Q: What does ωB97M-V//PBE0-D3(BJ) give for the gas-phase reaction CrO2Me2 → CrO2Me + Me?
A: The ΔH_diss(298 K) of the bond is 219.7 kJ mol⁻¹, the reaction free energy at 298 K and 1 bar is 169 kJ mol⁻¹, the reaction free energy at 500 K and 1 bar is 136 kJ mol⁻¹ and the reaction free energy at 700 K and 1 bar is 103 kJ mol⁻¹.

Task: estimate the transition-state theory on RPBE//r²SCAN+rVV10 result for the reaction Ge (adatom) + Ga (top layer) → Ge (top layer) + Ga (adatom) (an adatom's exchange into the top layer) on clean (10-10) surface of GaN (cell cross-section 1.32 nm² parallel to the surface) (remark: not checked against measurements).
Answer: log10(k/s⁻¹) at 700 °C 6.9, log10(k/s⁻¹) at 900 °C 7.9 and log10(k/s⁻¹) at 1100 °C 8.6

Q: What does RPBE//rev-vdW-DF2 give for the reaction SiF3I* → SiF3* + I* on Si-terminated C54-TiSi2(111) (remark: not checked against measurements)?
A: The ΔrE for separately adsorbed species is -0.59 eV.

Task: estimate the binary-encounter-Bethe (BEB) theory on Hartree-Fock orbitals with an ωB97M-V threshold result for gaseous In(allyl) (name: (allyl)indium) (remark: not checked against measurements; a structure keeps a stray imaginary mode).
Answer: total electron-impact ionization cross section Q_ion(8 eV) 0.160 Å², total electron-impact ionization cross section Q_ion(10 eV) 1.23 Å², total electron-impact ionization cross section Q_ion(12 eV) 2.28 Å², total electron-impact ionization cross section Q_ion(15 eV) 3.72 Å², total electron-impact ionization cross section Q_ion(20 eV) 6.18 Å² and total electron-impact ionization cross section Q_ion(30 eV) 9.43 Å²

Q: What does ωB97M(2)//PBE0-D3(BJ) give for the gas-phase reaction Ru(allyl)2(cod) + NH3 → Ru(allyl)(NH2)(cod) + propene (cod: 1,5-cyclooctadiene) (remark: not checked against measurements; the barrier from the reactants' complex may be much higher)?
A: The enthalpy of activation at 298 K (one step, relative to separated reactants) is 169.4 kJ mol⁻¹.

Q: What does HISS give for N on O's site in amorphous Ga-Zn oxide (Ga:Zn = 1:5) (at an O site originally bonded to Ga at 1.81 Å, Zn at 1.86 Å, Zn at 1.92 Å, Fermi level at the conduction band minimum, against ½N2 and ½O2) (remark: a learned potential made the glass; not checked against measurements, and a related check on crystals missed; a single hole may be bound too weakly; one site in one model)?
A: The ΔEf (charge 0) is 4.56 eV.

Task: estimate the RPBE ΔSCF on r²SCAN+rVV10 geometries result for a surface Si atom (bonded to 4 Ni and Si, and to Cl and W of the adsorbate; 0.2 Å above the adsorbate-free surface's top heavy atom) beside intact adsorbed WOCl4 on clean (010) face of orthorhombic NiSi (Pnma, shortest axis b) (coverage 0.89 × 10¹⁴ cm⁻²) (remark: its lab check passed, but had no case like this; the thin slab distorts; the surface is metastable, as it has a lower form; at best metastable, as a reacted form is lower).
Answer: Si 2p3/2 BE (vs. EF, one-point calibration to experiment) 99.77 eV and Si 2p3/2 core-level shift with respect to the substrate line 0.10 eV

Task: estimate the r²SCAN+rVV10 result for LaScO3 (perovskite) (orthorhombic Pnma crystal, free of mechanical stress) (remark: not checked against measurements).
Answer: shortest pseudocubic lattice constant 4.036 Å, middle pseudocubic lattice constant 4.045 Å, longest pseudocubic lattice constant 4.045 Å, volume per formula unit 66.01 Å^3 and maximum deviation of the atoms from their ideal crystallographic positions 0.58 Å

Task: estimate the r2SCAN result for a freestanding 0.7-nm-thick (10-10)-oriented thin film of Ru [P63/mmc, hexagonal] (6-layer slab, Ru-terminated on both sides with an as-cut outer interlayer spacing of 0.78 Å, ordered O adlayer on the top surface at 8.7 atoms/nm²) (remark: not checked against measurements; magnetic here, unlike the bulk, perhaps spuriously).
Answer: oxygen adsorption energy ΔE_ads per adatom (referenced to ½ O2, negative if favorable, without zero-point correction) -2.57 eV

Q: What does r²SCAN with HSE06 band edges give for the point defect Cd_{Sn} in rutile SnO2 [P42/mnm, tetragonal] (remark: a further charge may be stable)?
A: The maximum stable charge state is 0.00 e and the q_min (lowest stable charge state) is -2 e.

Q: What does ωB97M-V/C-PCM//B3LYP-D4 give for HF attack on a Sc(OH)2(H2O)-OSc(OH)2(H2O) cluster representing Sc2O3 with Sc–O bond rupture in aqueous medium (microsolvated by 3 extra waters, 1 mol/L etchant, metal binds the entering ligand first) (remark: this method missed its lab check; the metal has fewer neighbors than in many solids, so may react far more easily than its film; the metal may hold too few waters; ωB97M-V's barriers on metals are below measured ones; forms with a further bridge, which can be much lower, were left out)?
A: The ΔG‡(25 °C, largest rise from reactants or any earlier minimum) is 65.1 kJ mol⁻¹ and the common logarithm of the transition-state theory (TST) rate per bond per second in 1 molar etchant at 25 °C is 1.4.

Task: estimate the rev-vdW-DF2 result for the band of the wag of NH2 bonded to Hf and Si (the higher in wavenumber of 2 such; one mode per cell) at the reacting site after the step N-H* + HfCl4 → N-HfCl3* + HCl on SiO2(101) (α-cristobalite, 4.9 NH2/nm²) (cell covering 1.6 square nanometres) (remark: not checked against measurements; one of several forms of this termination; the product may have lower forms).
Answer: IR intensity per cell with the field normal to the surface 33 km/mol

Q: What does HSE06-D3(BJ)//r²SCAN+rVV10 give for bis(ethylcyclopentadienyl)ruthenium adsorbed on a full inhibitor layer of CF3COOH (bound by CF3COOH + NH2* → C2O2F3* + NH3; 3.4 per nm²) on a-Si3N4 with an areal density of 4.3 per nm² for NH2 and 4.3 per nm² for NH (cell footprint 1.16 nm²) (remark: not checked against measurements; one patch of a glass that a learned potential made; the slab has a lower form)?
A: The energy of molecular adsorption, with negative values meaning bound is -0.58 eV.

Task: estimate the r²SCAN+rVV10 result for tetragonal (P42/nmc) HfO2 with In on 6.25% of the cation sites and compensating vacancies on 1.56% of the O sites (clamped to the polar phase's (001) plane at 0% biaxial strain, in its own lowest orientation, one quasi-random Hf30In2O63 cell) (remark: the tetragonal cell is distorted, and is tetragonal only on average).
Answer: ECN of In 6.0, mean bond length of indium atoms 2.183 Å, ECN of Hf 6.6, mean bond length of hafnium atoms 2.132 Å, ECN of O 3.4 and mean bond length of oxygen atoms 2.135 Å

Task: estimate the rev-vdW-DF2 on r²SCAN+rVV10 geometries result for one Br atom on free-standing graphene with a six-atom hole (one ring) whose 6 rim atoms are replaced by N (remark: r2SCAN+rVV10 missed the one such barrier measured; may not be converged; partly strain, at r2SCAN+rVV10's lattice constant).
Answer: energy at the permeation saddle point (free-atom limit taken as zero) -0.08 eV and energy relative to ½ Br2 (at the transition state for passing through) 1.16 eV

Q: What does PBE0-D3(BJ) on r²SCAN+rVV10 geometries give for one H2O molecule in organosilicate glass (SiCOH) with two methyl groups to three Si (modelled as Si27C18O45H54) (at one cell's lowest site, centred 2.63 Å from the nearest atom of the undisturbed glass, closest contact H to O 2.05 Å) (remark: not checked against measurements; the glass is a bond-switching model)?
A: The incorporation energy E_inc (free-gas reference, negative means bound) is -0.50 eV.

Q: What does r2SCAN give for a nearest-neighbor V_{Zn}–V_{Zn} pair in indium gallium zinc oxide (InGaZnO4) [P2/m, monoclinic] (cation-ordered supercell, global-minimum configuration found per charge state) (remark: the pair may not be bound; not checked against measurements)?
A: The E(-/3-) - E_VBM is 0.97 eV, the pressure dependence of the (-1/-3) level above EV, d(ET − EV)/dP is -5 meV/GPa and the pressure coefficient of the energy separation from the (-1/-3) level up to the CBM is 25 meV/GPa.

Q: What does a mean-field microkinetic model on rev-vdW-DF2 (worse than guessing on published processes) give for thermal Mo ALD on Mo(110) (MoBr4/purge/AlH3(N(CH3)3)/purge) (doses: 10 Pa for 2 s then 100 Pa for 10 s, with 5 s purges) (remark: this model missed its lab check; some by-products' volatility is assumed; saturation is unsure, as dense layers rebuild the surface; by-products leave only because the model's crowding weakens their binding; the cycles deposit an excess of the co-reactant's metal, off the film's composition, with solid MoC favoured; the co-reactant alone keeps depositing its own metal)?
A: The net number of Mo atoms deposited per unit area per cycle at 200 °C is 16 atoms/nm².

Q: What does r²SCAN+rVV10 give for polar orthorhombic (Pca21) Hf0.5Zr0.5O2 with Al on 6.25% of the cation sites and compensating vacancies on 1.56% of the O sites ((111) film at -1% biaxial strain, one quasi-random Hf15Zr15Al2O63 cell, uniform polarization reversal with oxygen crossing the cation planes, through Pbcm)?
A: The mean anion–cation relative displacement is 0.746 Å and the effective charge of an anion over its travel is -2.02 e.

Task: estimate the r2SCAN result for (20-21)/(20-21) symmetric tilt interface with common [1-210] axis between two grains of hcp Hf.
Answer: d_min(Hf-Hf) 2.92 Å

Task: estimate the r²SCAN+rVV10 result for a substrate-free ZrO2 film 4 cation layers thick, cut parallel to the (001) plane of the monoclinic P21/c crystal (in-plane lattice constants optimized, areas taken before relaxation, unpassivated) (remark: not checked against measurements; the film left that phase as it relaxed, and what it became depends on the search).
Answer: ⟨q_Bader⟩ of cations in cation layer 1 (surface layer = 1, average of both faces) 2.62 e and ⟨q_Bader⟩ of cations in cation layer 2 (surface layer = 1, average of both faces) 2.65 e

Q: What does HSE06 give for a nearest-neighbor H_{i}–H_{i} pair in baddeleyite-type HfO2 (charge -1, spin 1/2, about Ci symmetry, nucleus: Hf with 7 O at 2.05 to 2.25 Å, 4.62 Å from the atom with the most spin, mean of 2 alike) (remark: this charge is never the stable one)?
A: The ∫(ρ↑ − ρ↓) dV over the atom's Voronoi cell is 0.006 electrons and the d-orbital spin population in the atom's PAW sphere is 0.005 electrons.

Task: estimate the PBEsol on r²SCAN geometries result for an O vacancy (3.8 Å into the amorphous SiO2 from the electrode's outer plane; nearest its centre are Si at 1.3 Å, Si at 1.4 Å and O at 2.3 Å) in a stack of TiN(001)/amorphous SiO2/TiN(001) with an excess of 1.7 O atoms nm⁻² (remark: atoms' shifts narrowly missed their lab check; one small model of the interface).
Answer: initial-state contribution to the defect-induced Si 2p binding-energy shift of an atom 3.3 Å from the defect's center 0.10 eV, initial-state contribution to the defect-induced O 1s binding-energy shift of an atom 3.4 Å from the defect's center -0.03 eV, initial-state contribution to the defect-induced O 1s binding-energy shift of an atom 3.5 Å from the defect's center 0.09 eV, defect-induced Si 2p XPS binding energy shift in the initial-state approximation for the one atom of the lower-valued of 2 types located 3.5 Å from the center of the defect -0.04 eV, defect-induced chemical shift of the silicon 2p binding energy (initial state, one atom, higher-valued of 2 environments at 3.5 Å from the defect centre) 0.06 eV and initial-state contribution to the defect-induced N 1s binding-energy shift of an atom 3.9 Å from the defect's center -0.01 eV

Task: estimate the r²SCAN+rVV10//rev-vdW-DF2 result for Si adatoms on the Ni-terminated (100) surface of δ-Ni2Si (axes b < a < c) (1.05 nm² of surface per periodic cell) (remark: not checked against measurements).
Answer: adlayer formation energy per adsorbate at 1.0/nm², with gaseous SiH4 and H2 as reference states -0.56 eV, adlayer formation energy per adsorbate at 3.8/nm², with gaseous SiH4 and H2 as reference states -0.74 eV, adlayer formation energy per adsorbate at 7.6/nm², with gaseous SiH4 and H2 as reference states -0.70 eV, adlayer formation energy per adsorbate at 9.6/nm², with gaseous SiH4 and H2 as reference states -0.61 eV, adlayer formation energy per adsorbate at 11.5/nm², with gaseous SiH4 and H2 as reference states -0.57 eV and adlayer formation energy per adsorbate at 13.4/nm², with gaseous SiH4 and H2 as reference states -0.51 eV